Q: What does DFT (PBEsol) give for Ta4ReWMnCr [Pmm2] (1 + 1 superlattice)?
A: The volume is 15.3 Å³/atom.